Relaxed structures from a DFT study of interstitial Zn at the Ga core of the perfect 60° dislocation in GaAs (F-43m)

They can include metastable forms and reference structures, such as a clean host or a free molecule. Learned potentials proposed many of the starting structures, and made any amorphous part.

The defect in the dipole's cell (As288Ga288Zn, charge -2), relaxed in r2SCAN:
577
Lattice="18.9511 -19.7375 -0.8986 22.6495 19.7375 0.508 0 0 16.0337" pbc="T T T"
As 24.801 -0.43 -0.19
As 22.977 -3.714 0.03
Ga 18.325 -2.88 0.006
Ga 25.275 -2.871 0.036
Ga 23.161 -6.176 0.149
As 16.09 -3.755 0.089
As 30.319 -3.424 0.148
As 20.656 -16.858 0.208
Ga 23.032 -16.025 0.206
As 23.19 -13.559 0.237
As 25.602 -10.275 0.233
Ga 20.914 -9.457 0.225
As 20.855 -6.997 0.169
As 27.95 -6.917 0.206
Ga 16.257 -6.195 0.225
Ga 16.114 -16.041 0.255
As 16.267 -13.585 0.322
Ga 25.553 -12.764 0.253
Ga 18.57 -12.746 0.263
As 18.611 -10.29 0.268
Ga 27.95 -9.432 0.271
Ga 30.297 -5.966 0.266
Ga 14.059 -9.483 0.385
As 14.003 -7.06 0.39
Ga 11.643 -3.02 0.415
As 11.141 -0.645 0.386
As 11.777 -10.29 0.51
Ga 32.89 -2.709 0.473
Ga 9.469 -6.371 0.62
As 33.466 -0.275 0.614
Ga 35.889 0.441 0.637
As 7.157 -7.051 0.725
As 9.47 -3.988 0.742
As 40.461 -0.436 0.659
As 36.454 2.866 0.821
Ga 5.175 -2.855 0.874
Ga 1.22 0.442 1.046
Ga 32.135 3.968 0.996
Ga 34.434 7.039 0.956
As 5.723 -0.44 1.07
Ga 8.144 0.332 1.066
As 8.829 2.744 1.139
As 32.122 6.359 1.061
As 29.894 3.129 1.183
Ga 29.808 10.277 1.165
Ga 11.361 3.455 1.271
As 11.316 6.004 1.256
Ga 13.653 6.928 1.337
Ga 27.56 7.073 1.254
As 13.657 9.444 1.284
As 27.516 9.495 1.268
Ga 25.33 13.589 1.343
Ga 25.448 3.736 1.436
As 18.405 6.152 1.419
As 25.31 6.184 1.37
Ga 20.713 6.98 1.416
As 20.668 9.442 1.383
Ga 16.003 10.276 1.358
Ga 22.973 10.277 1.357
As 23.028 12.735 1.38
As 16.062 12.758 1.353
Ga 18.425 13.56 1.397
As 25.51 16.041 1.417
As 16.254 2.837 1.474
As 23.208 2.859 1.531
Ga 18.558 3.687 1.508
As 18.665 16.022 1.469
Ga 21.024 16.863 1.47
As 14.444 -0.541 1.551
Ga 16.673 0.388 1.681
As 21.351 -0.44 1.775
As 28.267 -0.357 1.799
Ga 23.61 0.417 1.766
As 19.501 -3.718 2.035
Ga 21.775 -2.883 2.003
Ga 30.271 0.902 2.027
As 26.598 -3.65 2.066
Ga 14.924 -2.928 2.075
Ga 28.961 -2.768 2.104
As 17.2 -16.882 2.247
Ga 19.535 -16.024 2.216
Ga 22.036 -12.734 2.24
As 22.087 -10.268 2.23
Ga 24.418 -9.449 2.227
As 17.408 -7.016 2.23
As 24.381 -6.975 2.165
Ga 19.685 -6.172 2.164
Ga 26.712 -6.128 2.187
As 19.706 -13.565 2.259
Ga 15.17 -12.735 2.342
As 29.117 -10.31 2.297
Ga 17.472 -9.463 2.277
As 31.472 -6.875 2.307
As 15.189 -10.299 2.374
Ga 12.862 -6.267 2.412
Ga 33.853 -6.107 2.447
As 12.744 -3.854 2.399
Ga 10.63 -9.524 2.538
As 34.016 -3.622 2.492
As 10.606 -7.124 2.597
Ga 36.456 -2.856 2.556
As 36.97 -0.422 2.639
Ga 39.355 0.419 2.655
Ga 32.581 0.713 2.71
Ga 6.071 -6.208 2.753
Ga 8.463 -3.093 2.789
Ga 35.453 3.78 2.849
As 6.163 -3.776 2.851
As 35.531 6.207 2.939
As 2.301 -0.415 3.037
As 33.165 3.078 2.97
As 9.054 -0.727 3.092
Ga 4.67 0.438 3.072
As 5.216 2.867 3.105
Ga 7.66 3.625 3.138
Ga 30.989 7.111 3.091
As 30.957 9.516 3.148
Ga 28.769 3.901 3.21
As 7.763 6.116 3.163
As 28.71 6.312 3.247
Ga 10.142 6.9 3.238
As 12.67 2.708 3.314
Ga 12.488 10.334 3.263
Ga 26.391 10.304 3.288
As 26.424 12.741 3.33
Ga 13.146 0.238 3.433
Ga 14.99 3.639 3.434
As 14.879 6.124 3.365
As 21.883 6.157 3.428
Ga 17.208 6.967 3.409
Ga 24.164 7.001 3.377
As 17.18 9.442 3.369
As 24.111 9.452 3.356
Ga 19.509 10.262 3.387
As 19.574 12.726 3.397
Ga 21.904 13.561 3.395
Ga 24.45 16.89 3.439
As 19.767 2.858 3.54
As 26.602 2.91 3.45
Ga 22.046 3.7 3.519
As 22.121 16.018 3.46
As 17.895 -0.443 3.734
Ga 20.157 0.411 3.738
As 24.831 -0.43 3.81
Ga 27.064 0.492 3.766
As 23.011 -3.704 4.028
Ga 18.32 -2.878 4.013
Ga 25.327 -2.869 4.034
As 16.087 -3.755 4.097
As 20.656 -16.857 4.209
Ga 23.032 -16.023 4.21
As 23.192 -13.555 4.243
As 25.606 -10.269 4.241
Ga 20.921 -9.451 4.232
As 20.867 -6.99 4.174
As 27.956 -6.911 4.219
Ga 16.256 -6.195 4.233
Ga 23.175 -6.167 4.153
As 30.339 -3.426 4.202
Ga 16.121 -16.039 4.267
As 16.272 -13.582 4.331
Ga 25.555 -12.76 4.261
Ga 18.574 -12.742 4.271
As 18.617 -10.285 4.275
Ga 27.954 -9.427 4.283
Ga 30.305 -5.977 4.287
Ga 14.058 -9.484 4.393
As 14.002 -7.061 4.398
Ga 11.642 -3.02 4.425
As 11.14 -0.645 4.394
As 11.776 -10.292 4.519
Ga 32.894 -2.735 4.496
Ga 9.468 -6.37 4.629
As 40.462 -0.437 4.638
As 7.156 -7.049 4.734
As 33.524 -0.31 4.685
Ga 35.934 0.44 4.669
As 9.469 -3.987 4.752
As 36.461 2.87 4.835
Ga 5.182 -2.855 4.882
Ga 1.223 0.443 5.038
Ga 32.134 3.957 5.013
Ga 34.434 7.036 4.966
As 5.727 -0.439 5.078
Ga 8.146 0.334 5.074
As 8.83 2.747 5.147
As 32.122 6.351 5.07
As 29.899 3.106 5.204
Ga 29.807 10.28 5.174
Ga 11.361 3.458 5.278
As 11.317 6.008 5.263
Ga 13.653 6.933 5.343
Ga 27.562 7.069 5.272
As 13.655 9.453 5.29
As 27.517 9.492 5.277
Ga 25.332 13.59 5.349
As 18.406 6.15 5.427
As 25.314 6.18 5.379
Ga 20.713 6.979 5.425
As 20.669 9.44 5.391
Ga 16.002 10.28 5.361
Ga 22.974 10.276 5.367
As 23.03 12.733 5.389
As 16.061 12.767 5.359
Ga 18.424 13.56 5.4
As 25.52 16.041 5.425
As 16.253 2.836 5.482
As 23.221 2.858 5.54
Ga 18.557 3.686 5.516
Ga 25.465 3.73 5.458
As 18.632 16.023 5.451
Ga 21.008 16.864 5.464
As 14.441 -0.542 5.558
Ga 16.669 0.388 5.687
As 21.373 -0.435 5.779
As 28.29 -0.356 5.834
Ga 23.642 0.418 5.781
As 19.506 -3.714 6.034
Ga 21.781 -2.879 5.997
As 26.604 -3.649 6.085
Ga 14.924 -2.928 6.083
Ga 30.298 0.893 6.12
Ga 19.546 -16.021 6.221
Ga 22.04 -12.731 6.247
As 22.09 -10.266 6.237
Ga 24.421 -9.447 6.236
As 17.411 -7.013 6.235
As 24.384 -6.972 6.173
Ga 19.688 -6.169 6.168
Ga 26.715 -6.127 6.202
Ga 28.967 -2.769 6.158
As 17.216 -16.879 6.253
As 19.712 -13.562 6.266
As 29.117 -10.311 6.308
Ga 17.475 -9.459 6.283
As 31.472 -6.877 6.328
Ga 15.175 -12.73 6.351
As 15.192 -10.295 6.382
Ga 12.862 -6.266 6.42
As 12.743 -3.853 6.408
Ga 10.63 -9.523 6.546
Ga 33.855 -6.112 6.462
As 34.02 -3.629 6.51
As 10.606 -7.124 6.605
Ga 36.467 -2.864 6.565
As 37.048 -0.438 6.634
Ga 39.406 0.419 6.651
Ga 32.626 0.731 6.747
Ga 6.071 -6.207 6.763
Ga 8.463 -3.093 6.799
As 6.163 -3.775 6.863
Ga 35.463 3.789 6.864
As 35.535 6.214 6.95
As 2.295 -0.413 7.039
As 33.174 3.096 6.991
As 9.054 -0.727 7.102
Ga 4.665 0.438 7.077
As 5.214 2.867 7.111
Ga 7.659 3.624 7.145
Ga 30.985 7.114 7.099
As 7.762 6.116 7.171
Ga 10.141 6.899 7.246
As 30.957 9.518 7.154
As 12.67 2.708 7.322
Ga 28.792 3.885 7.261
As 28.713 6.302 7.26
Ga 12.488 10.333 7.274
Ga 26.389 10.309 7.293
As 26.422 12.745 7.338
Ga 13.145 0.237 7.44
Ga 14.989 3.64 7.441
As 14.878 6.125 7.371
As 21.882 6.156 7.435
Ga 17.208 6.968 7.415
Ga 24.164 6.997 7.387
As 17.179 9.443 7.373
As 24.111 9.45 7.364
Ga 19.509 10.263 7.393
As 19.572 12.728 7.403
Ga 21.902 13.563 7.4
Ga 24.448 16.891 7.439
As 19.768 2.858 7.545
As 26.614 2.903 7.47
Ga 22.047 3.698 7.526
As 22.119 16.021 7.453
As 17.892 -0.444 7.735
Ga 20.154 0.41 7.734
As 24.855 -0.422 7.829
Ga 27.106 0.49 7.827
As 22.99 -3.707 8.026
Ga 18.326 -2.879 8.017
Ga 25.293 -2.87 8.034
As 16.091 -3.754 8.103
As 20.66 -16.856 8.217
Ga 23.033 -16.024 8.219
Ga 20.919 -9.452 8.238
As 20.86 -6.992 8.179
As 27.952 -6.918 8.232
Ga 16.258 -6.194 8.239
Ga 23.166 -6.17 8.157
As 30.323 -3.425 8.247
Ga 16.14 -16.031 8.275
As 16.28 -13.576 8.338
As 23.191 -13.558 8.251
Ga 25.554 -12.763 8.27
Ga 18.58 -12.739 8.278
As 18.617 -10.284 8.281
As 25.603 -10.274 8.25
Ga 27.95 -9.433 8.295
Ga 30.299 -5.973 8.31
Ga 14.058 -9.482 8.401
As 14.003 -7.059 8.406
Ga 11.643 -3.019 8.434
As 11.14 -0.644 8.405
As 11.775 -10.291 8.526
Ga 32.906 -2.727 8.531
Ga 9.468 -6.37 8.638
As 33.669 -0.326 8.636
As 7.157 -7.05 8.742
As 40.476 -0.436 8.652
Ga 36.032 0.445 8.651
As 9.47 -3.987 8.761
As 36.488 2.881 8.84
Ga 5.173 -2.855 8.891
Ga 1.229 0.443 9.049
Ga 32.097 3.96 9.026
Ga 34.428 7.037 8.976
As 5.718 -0.439 9.087
Ga 8.14 0.332 9.082
As 32.114 6.355 9.078
As 8.826 2.744 9.155
As 29.902 3.028 9.244
Ga 29.807 10.278 9.183
Ga 11.359 3.455 9.286
As 11.315 6.003 9.271
Ga 13.651 6.929 9.35
Ga 27.554 7.08 9.272
As 13.654 9.446 9.299
As 27.513 9.501 9.28
As 18.405 6.153 9.435
As 25.312 6.175 9.386
Ga 20.713 6.98 9.433
As 20.667 9.443 9.399
Ga 16.001 10.274 9.366
Ga 22.972 10.279 9.374
As 23.027 12.737 9.397
As 16.059 12.756 9.371
Ga 18.422 13.557 9.409
Ga 25.329 13.591 9.358
As 18.664 16.019 9.447
As 25.508 16.043 9.434
As 16.253 2.837 9.489
As 23.215 2.858 9.545
Ga 18.557 3.687 9.522
Ga 25.465 3.721 9.475
Ga 21.026 16.865 9.464
As 14.444 -0.541 9.566
Ga 16.673 0.388 9.694
As 21.351 -0.441 9.775
Ga 23.61 0.414 9.772
As 28.326 -0.36 9.885
As 19.503 -3.716 10.043
Ga 21.777 -2.883 10.006
As 26.521 -3.678 10.072
Ga 14.927 -2.928 10.09
Ga 19.548 -16.024 10.231
As 22.079 -10.275 10.245
Ga 24.406 -9.464 10.243
As 17.411 -7.01 10.244
As 24.359 -6.992 10.179
Ga 19.688 -6.17 10.177
Ga 26.682 -6.154 10.205
Ga 28.849 -2.811 10.168
As 17.222 -16.88 10.265
As 19.71 -13.565 10.275
Ga 22.035 -12.739 10.256
As 29.113 -10.323 10.317
Ga 17.479 -9.455 10.291
As 31.461 -6.888 10.348
Ga 15.187 -12.717 10.357
As 15.197 -10.285 10.39
Ga 12.863 -6.266 10.428
As 12.746 -3.853 10.416
Ga 33.853 -6.109 10.472
As 34.069 -3.648 10.489
Ga 36.482 -2.875 10.545
Ga 30.332 0.891 10.491
Ga 10.63 -9.523 10.555
As 10.608 -7.124 10.614
Ga 32.807 0.764 10.626
As 37.063 -0.439 10.656
Ga 39.408 0.416 10.666
Ga 6.07 -6.207 10.771
Ga 8.461 -3.093 10.807
As 6.16 -3.775 10.87
Ga 35.489 3.816 10.865
As 33.202 3.141 10.982
As 35.549 6.235 10.955
As 9.052 -0.726 11.11
As 2.288 -0.413 11.056
Ga 4.66 0.436 11.089
As 5.211 2.864 11.121
Ga 30.975 7.112 11.109
Ga 7.656 3.62 11.153
Ga 28.783 3.918 11.23
As 7.758 6.109 11.18
As 30.957 9.516 11.164
As 12.669 2.708 11.33
As 28.693 6.327 11.26
Ga 10.139 6.893 11.253
Ga 12.485 10.333 11.28
Ga 26.389 10.306 11.303
As 26.422 12.743 11.347
Ga 13.147 0.238 11.448
Ga 14.99 3.64 11.449
As 14.878 6.125 11.38
As 21.882 6.156 11.442
Ga 17.207 6.97 11.424
Ga 24.164 7 11.391
As 17.177 9.446 11.384
As 24.109 9.453 11.372
Ga 19.506 10.267 11.403
As 19.57 12.732 11.414
Ga 21.899 13.566 11.41
As 26.618 2.882 11.47
Ga 22.044 3.697 11.531
As 22.107 16.025 11.472
Ga 24.439 16.892 11.453
As 19.765 2.857 11.553
Ga 31.257 -1.182 11.679
As 17.894 -0.445 11.746
Ga 20.156 0.409 11.744
As 24.774 -0.441 11.82
Ga 27.018 0.427 11.799
As 22.977 -3.719 12.043
Ga 18.326 -2.88 12.028
As 16.091 -3.754 12.113
Ga 25.275 -2.878 12.05
As 20.65 -16.863 12.231
Ga 23.023 -16.035 12.23
Ga 20.919 -9.454 12.249
As 20.856 -6.997 12.191
As 27.881 -6.999 12.236
Ga 16.258 -6.195 12.25
Ga 23.16 -6.179 12.171
As 30.147 -3.584 12.204
Ga 16.16 -16.007 12.284
As 16.288 -13.56 12.348
As 23.177 -13.573 12.261
Ga 25.536 -12.787 12.279
Ga 18.586 -12.733 12.289
As 18.617 -10.281 12.291
As 25.572 -10.31 12.259
Ga 27.909 -9.483 12.3
Ga 30.195 -6.07 12.321
Ga 14.058 -9.483 12.411
As 14.003 -7.06 12.415
Ga 11.643 -3.019 12.441
As 11.139 -0.644 12.411
As 11.775 -10.292 12.535
Zn 33.442 -2.574 12.534
Ga 9.469 -6.37 12.646
As 40.456 -0.436 12.68
As 33.739 -0.155 12.714
Ga 36.083 0.519 12.67
As 7.157 -7.05 12.751
As 9.469 -3.987 12.769
Ga 5.173 -2.855 12.9
As 36.514 2.929 12.852
Ga 32.109 3.95 13.037
Ga 34.428 7.037 12.984
As 5.718 -0.439 13.097
Ga 8.14 0.332 13.092
Ga 1.214 0.438 13.068
As 32.116 6.348 13.083
As 8.826 2.745 13.164
As 29.874 3.099 13.213
Ga 29.807 10.279 13.192
Ga 30.323 0.689 13.343
Ga 11.36 3.456 13.295
As 11.315 6.005 13.281
Ga 27.554 7.078 13.286
As 13.654 9.449 13.307
As 27.514 9.499 13.295
Ga 25.458 3.725 13.448
As 18.405 6.152 13.443
As 25.309 6.178 13.392
Ga 13.652 6.931 13.359
Ga 20.713 6.981 13.44
As 20.667 9.443 13.408
Ga 15.999 10.281 13.38
Ga 22.972 10.279 13.383
As 23.026 12.738 13.406
As 16.063 12.765 13.381
Ga 18.423 13.568 13.421
Ga 25.329 13.59 13.367
As 25.509 16.042 13.442
As 16.253 2.836 13.498
Ga 18.557 3.686 13.531
As 18.629 16.031 13.477
Ga 20.999 16.865 13.485
As 14.444 -0.542 13.575
As 23.211 2.857 13.553
Ga 16.673 0.387 13.703
As 21.346 -0.442 13.796
Ga 23.605 0.412 13.79
As 28.216 -0.355 13.861
Ga 21.774 -2.885 14.022
As 19.5 -3.72 14.057
As 26.511 -3.682 14.113
Ga 14.927 -2.929 14.1
Ga 28.826 -2.782 14.1
Ga 19.542 -16.026 14.246
As 24.356 -6.995 14.194
Ga 19.684 -6.174 14.188
Ga 26.679 -6.153 14.217
As 17.214 -16.882 14.278
As 19.706 -13.567 14.287
Ga 22.032 -12.741 14.268
As 22.076 -10.278 14.257
As 29.113 -10.322 14.322
Ga 17.472 -9.463 14.302
Ga 24.404 -9.466 14.255
As 17.408 -7.016 14.255
As 31.47 -6.894 14.337
Ga 15.169 -12.734 14.367
As 15.189 -10.298 14.399
Ga 12.862 -6.267 14.437
As 12.746 -3.854 14.424
Ga 33.857 -6.099 14.477
Ga 10.629 -9.525 14.563
As 10.607 -7.125 14.622
As 34.083 -3.635 14.575
Ga 36.482 -2.87 14.62
As 37.024 -0.43 14.691
Ga 39.382 0.416 14.699
Ga 32.422 0.723 14.65
Ga 6.071 -6.207 14.779
Ga 8.462 -3.093 14.815
As 6.161 -3.775 14.878
Ga 35.431 3.777 14.875
As 33.146 3.058 15.001
As 35.529 6.205 14.963
As 9.054 -0.726 15.117
As 2.288 -0.415 15.067
Ga 4.66 0.436 15.1
As 5.211 2.863 15.131
Ga 30.98 7.106 15.113
Ga 7.657 3.62 15.164
Ga 28.765 3.882 15.219
As 7.758 6.109 15.189
As 30.956 9.511 15.172
As 12.67 2.708 15.339
As 28.703 6.301 15.27
Ga 10.138 6.894 15.265
Ga 12.488 10.328 15.294
Ga 26.389 10.308 15.314
As 14.879 6.125 15.388
Ga 17.208 6.97 15.433
Ga 24.162 6.999 15.398
As 17.178 9.446 15.393
As 24.11 9.452 15.38
Ga 19.507 10.266 15.411
As 19.571 12.732 15.422
As 26.422 12.744 15.356
Ga 21.9 13.566 15.42
Ga 13.148 0.238 15.458
As 26.588 2.912 15.477
Ga 14.991 3.64 15.459
Ga 22.044 3.7 15.538
As 21.88 6.157 15.452
As 22.107 16.024 15.479
Ga 24.439 16.89 15.462
As 19.765 2.858 15.563
As 17.891 -0.445 15.758
Ga 20.151 0.409 15.759
Ga 27.03 0.492 15.778
